{"formula": "initially bare 4H-SiC(11-20), after adsorbing 7.5 Cl per nm²", "case": "1.07 nm² cell", "xc": "r²SCAN+rVV10", "mean Bader charge before the modification (surface Si bonded to 1 Cl of the added atoms) [e]": 2.75, "mean Bader charge after the modification (surface Si bonded to 1 Cl of the added atoms) [e]": 2.96, "mean length of the intact back bonds to C before the modification (surface Si bonded to 1 Cl of the added atoms) [Å]": 1.792, "mean length of the intact back bonds to C after the modification (surface Si bonded to 1 Cl of the added atoms) [Å]": 1.849}
{"formula": "(101) face of alpha-cristobalite SiO₂ carrying 4.9 hydroxyls per square nanometre as single silanols", "case": "C atom (in C8H23N4Ta; bonded to 2 H and N) of the adsorbed product of the step O-Ta(NMe2)4* + H → O-Ta(NMe2)3(NMeCH2)* + H2 (earlier: Ta(NMe2)5 binds at O-H and loses NMe2 as HNMe2), adsorbate coverage of 0.61 per nm²", "xc": "PBEsol ΔSCF on r²SCAN+rVV10 geometries", "remark": "not checked against measurements; the product may have lower forms", "core-level C 1s binding-energy shift (relative to C bonded to 3 H and N in gaseous Ta(NMe2)5) [eV]": -0.75}
{"formula": "WC", "sg": "P-6m2, #187", "case": "Nᵢ center, N kicks out one C and occupies its site, N₂ partial pressure of 1 bar, neglecting compound formation", "xc": "r²SCAN+rVV10 on rescaled r²SCAN geometries", "remark": "not checked against measurements", "log10 of the solubility in N atoms per host atom (100 °C)": -57.0, "log10 of the solubility in N atoms per host atom (400 °C)": -33.8, "log10 of the solubility in N atoms per host atom (800 °C)": -23.0}
{"formula": "hexagonal GaN", "case": "Si_Ga-Fe_Ga, charge 0, C1 symmetry, local vibrational mode: the highest of 8, mainly a stretch of N-Si", "xc": "PBEsol at r²SCAN's lattice", "harmonic wavenumber [cm-1]": 807}